DFT results

compound; system; theory; remark; result
the reaction SiHCl2* → SiHCl* + Cl* on Si/Ti-terminated C54-TiSi2(131) (axes a < b < c); -; harmonic transition-state theory on r2SCAN+rVV10//rev-vdW-DF2; "the same calculation in rev-vdW-DF2 missed its lab check on barriers; no saddle, as the path falls straight to the products"; "base-10 logarithm of the forward reaction rate constant in s⁻¹ at 200 °C 13.0; base-10 logarithm of the forward reaction rate constant in s⁻¹ at 300 °C 13.1; base-10 logarithm of the forward reaction rate constant in s⁻¹ at 400 °C 13.1; log10 of the site-normalized backward rate constant in s⁻¹ at unit coverages, 300 °C 3.3"
reaction Ta(NH3)(Cp)* → Ta(NH3)* + (Cp)* on N-terminated ε-TaN(10-11); -; harmonic transition-state theory on RPBE//rev-vdW-DF2; "the barrier may be far too high, as the path may not begin at the reactant's lowest pose; DFT didn't follow the whole path"; "base-10 logarithm of the forward reaction rate constant in s⁻¹ at 200 °C 5.1; base-10 logarithm of the forward reaction rate constant in s⁻¹ at 300 °C 6.9; base-10 logarithm of the forward reaction rate constant in s⁻¹ at 400 °C 8.2; log10 of the site-normalized backward rate constant in s⁻¹ at unit coverages, 300 °C 10.9"
reaction IrO(EtCp)* → Ir(EtCp)* + O* on Ir(100); -; harmonic transition-state theory on optB88-vdW//rev-vdW-DF2; "the same calculation in rev-vdW-DF2 missed its lab check on barriers; an adsorbate's ring lies on the surface, and has nearly left its metal"; "base-10 logarithm of the forward reaction rate constant in s⁻¹ at 200 °C 6.9; base-10 logarithm of the forward reaction rate constant in s⁻¹ at 300 °C 7.9; base-10 logarithm of the forward reaction rate constant in s⁻¹ at 400 °C 8.6"
the reaction CH3C* → CH3* + C* on Al/Ru-terminated RuAl(110); -; harmonic transition-state theory on optB88-vdW//rev-vdW-DF2; the same calculation in rev-vdW-DF2 missed its lab check on barriers; "base-10 logarithm of the forward reaction rate constant in s⁻¹ at 200 °C -4.6; base-10 logarithm of the forward reaction rate constant in s⁻¹ at 300 °C -1.5; base-10 logarithm of the forward reaction rate constant in s⁻¹ at 400 °C 0.6; log10 of the site-normalized backward rate constant in s⁻¹ at unit coverages, 300 °C 3.5"
the reaction Al(CH3)Cl2* → AlCl2* + CH3* on Al/Cu-terminated θ-CuAl2(101); -; harmonic transition-state theory on rev-vdW-DF2; this method missed its lab check on barriers; "base-10 logarithm of the forward reaction rate constant in s⁻¹ at 200 °C 6.6; base-10 logarithm of the forward reaction rate constant in s⁻¹ at 300 °C 7.6; base-10 logarithm of the forward reaction rate constant in s⁻¹ at 400 °C 8.3; log10 of the site-normalized backward rate constant in s⁻¹ at unit coverages, 300 °C 9.0; log10 of the reactive sticking probability at 300 °C 0.0"
surface step Si₃H₈* → SiH₃SiH₂* + SiH₃* on Si-terminated tetragonal MoSi₂(112) with a preadsorbed CO coverage of 9.7 nm⁻²; 1.24 nm² cell; harmonic transition-state theory on r2SCAN+rVV10//rev-vdW-DF2; "the same calculation in rev-vdW-DF2 missed its lab check on clean surfaces' barriers; the surface itself rearranges; the layer rearranges into a lower form than its reference; the layer has a lower arrangement that the search missed; counts from the reactant's rearranged layer; may include a further rebuilding of the surface; only an estimate, as no saddle converged"; "base-10 logarithm of the forward reaction rate constant in s⁻¹ at 200 °C -16.7; base-10 logarithm of the forward reaction rate constant in s⁻¹ at 300 °C -11.2; base-10 logarithm of the forward reaction rate constant in s⁻¹ at 400 °C -7.3"
the reaction SiH3Cl* → SiH2Cl* + H* on Si-terminated IrSi(011) (axes b < a < c) precovered with 4.4 PF3 per nm²; 1.57 nm² cell; harmonic transition-state theory on rev-vdW-DF2; this method missed its lab check on clean surfaces' barriers; "base-10 logarithm of the forward reaction rate constant in s⁻¹ at 200 °C 9.1; base-10 logarithm of the forward reaction rate constant in s⁻¹ at 300 °C 9.4; base-10 logarithm of the forward reaction rate constant in s⁻¹ at 400 °C 9.6; log10 of the site-normalized backward rate constant in s⁻¹ at unit coverages, 300 °C 5.1"
reaction Ru(PhEt)(chd)* → Ru(cyclo[CH2CHCHCHCHCH])(PhEt)* + H* on Ru(10-15) precovered with 5.9 NH per nm²; 1.69 nm² cell, PhEt: ethylbenzene, chd: 1,3-cyclohexadiene; harmonic transition-state theory on optB88-vdW//rev-vdW-DF2; "the same calculation in rev-vdW-DF2 missed its lab check on clean surfaces' barriers; a bond is so stretched that an adsorbate may be little more than its pieces; the layer rearranges into a higher form than its reference, and a lower one may exist; an adsorbate's ring lies on the surface, and has nearly left its metal; it may split as it lands; the barrier may be far too high, as the path may not begin at the reactant's lowest pose; the search may have missed a lower arrangement of the layer; the barrier may be too low, as DFT didn't follow the whole path; may be too fast, as any rise to the separated fragments isn't counted"; "base-10 logarithm of the forward reaction rate constant in s⁻¹ at 200 °C 5.6; base-10 logarithm of the forward reaction rate constant in s⁻¹ at 300 °C 6.8; base-10 logarithm of the forward reaction rate constant in s⁻¹ at 400 °C 7.7"
bond scission in adsorbed SiHSiH to give 2 SiH* on Rh(100); -; harmonic transition-state theory on r2SCAN+rVV10//rev-vdW-DF2; "the same calculation in rev-vdW-DF2 missed its lab check on barriers; an adsorbate has partly split"; "base-10 logarithm of the forward reaction rate constant in s⁻¹ at 200 °C -0.3; base-10 logarithm of the forward reaction rate constant in s⁻¹ at 300 °C 2.1; base-10 logarithm of the forward reaction rate constant in s⁻¹ at 400 °C 3.7"
*Mo(CH₂CHCHCH₂)₃ → *Mo(CH₂CHCHCH₂)₂(CH₂CHCCH₂) + *H on CO*-precovered Mo(110), 9.1 CO* nm⁻²; 1.75 nm² cell; harmonic transition-state theory on optB88-vdW//rev-vdW-DF2; "the same calculation in rev-vdW-DF2 missed its lab check on clean surfaces' barriers; the program warned about an electronic state; includes a transfer of charge that depends on the cell, and is probably overstated; may be too fast, as any rise to the separated fragments isn't counted"; "base-10 logarithm of the forward reaction rate constant in s⁻¹ at 200 °C -1.7; base-10 logarithm of the forward reaction rate constant in s⁻¹ at 300 °C 0.5; base-10 logarithm of the forward reaction rate constant in s⁻¹ at 400 °C 2.1"
reaction Ni(dmap)2* → Ni(dmap)* + dmap* on Al/Ni-terminated NiAl(110) precovered with 12.2 Al per nm²; 1.64 nm² cell, dmap: 1-dimethylamino-2-propoxide; harmonic transition-state theory on r2SCAN+rVV10//rev-vdW-DF2; "the same calculation in rev-vdW-DF2 missed its lab check on clean surfaces' barriers; the saddle is mainly another motion than the bond's breaking; may be too fast, as any rise to the separated fragments isn't counted; DFT didn't follow the whole path; further bonds break past the saddle"; "base-10 logarithm of the forward reaction rate constant in s⁻¹ at 200 °C 11.5; base-10 logarithm of the forward reaction rate constant in s⁻¹ at 300 °C 11.8; base-10 logarithm of the forward reaction rate constant in s⁻¹ at 400 °C 11.9; log10 of the reactive sticking probability at 300 °C 0.0"
the reaction cyclo[CH(SiH3)CHCHCHCH]* → (Cp)* + SiH3* on Si-terminated Mo5Si3(110); -; harmonic transition-state theory on optB88-vdW//rev-vdW-DF2; "the same calculation in rev-vdW-DF2 missed its lab check on barriers; it probably has a faster way to split"; "base-10 logarithm of the forward reaction rate constant in s⁻¹ at 200 °C 1.9; base-10 logarithm of the forward reaction rate constant in s⁻¹ at 300 °C 4.0; base-10 logarithm of the forward reaction rate constant in s⁻¹ at 400 °C 5.5; log10 of the site-normalized backward rate constant in s⁻¹ at unit coverages, 300 °C -0.1; log10 of the reactive sticking probability at 300 °C -1.2"
the reaction Ni(cyclo[CCHCHCHCH])(Cp)* → Ni(Cp)* + cyclo[CCHCHCHCH]* on Al-terminated Ni2Al3(10-11); -; harmonic transition-state theory on RPBE//rev-vdW-DF2; the barrier may be too low, as DFT didn't follow the whole path; "base-10 logarithm of the forward reaction rate constant in s⁻¹ at 200 °C 10.6; base-10 logarithm of the forward reaction rate constant in s⁻¹ at 300 °C 11.2; base-10 logarithm of the forward reaction rate constant in s⁻¹ at 400 °C 11.6; log10 of the site-normalized backward rate constant in s⁻¹ at unit coverages, 300 °C 2.7"
reaction of adsorbed H₂O with adsorbed O to form 2 adsorbed OH on the Hf/N-terminated (100) surface of HfN; -; harmonic transition-state theory on RPBE//rev-vdW-DF2; -; "log10 of the forward rate coefficient in s⁻¹ per surface site at 200 °C, for unit coverages of the reactants 8.3; log10 of the forward rate coefficient in s⁻¹ per surface site at 300 °C, for unit coverages of the reactants 9.0; log10 of the forward rate coefficient in s⁻¹ per surface site at 400 °C, for unit coverages of the reactants 9.5; log10 of the site-normalized backward rate constant in s⁻¹ at unit coverages, 300 °C -5.1"
decomposition of RuCl₄* to RuCl₃* + Cl* on Ru/Si-terminated RuSi(110) in the CsCl structure type, preloaded with 4.1 I/nm²; 0.97 nm² cell; harmonic transition-state theory on optB88-vdW//rev-vdW-DF2; "the same calculation in rev-vdW-DF2 missed its lab check on clean surfaces' barriers; the layer rearranges into a higher form than its reference, and a lower one may exist; an adsorbed state may be short-lived; the saddle has no imaginary mode on a rigid slab; may be too fast, as any rise to the separated fragments isn't counted"; "base-10 logarithm of the forward reaction rate constant in s⁻¹ at 200 °C 6.2; base-10 logarithm of the forward reaction rate constant in s⁻¹ at 300 °C 7.3; base-10 logarithm of the forward reaction rate constant in s⁻¹ at 400 °C 8.0"
the reaction Ti(CH3)Cl3* → TiCl3* + CH3* on Al-terminated γ-TiAl(110) precovered with 6.6 C2H5 per nm²; 1.37 nm² cell; harmonic transition-state theory on rev-vdW-DF2; "this method missed its lab check on clean surfaces' barriers; the surface itself rearranges; an adsorbed state may be short-lived; the barrier may be far too high, as the path may not begin at the reactant's lowest pose; the layer rearranges into a higher form than its reference, and a lower one may exist; may include a further rebuilding of the surface; may be too fast, as any rise to the separated fragments isn't counted"; "base-10 logarithm of the forward reaction rate constant in s⁻¹ at 200 °C -22.6; base-10 logarithm of the forward reaction rate constant in s⁻¹ at 300 °C -17.0; base-10 logarithm of the forward reaction rate constant in s⁻¹ at 400 °C -13.1"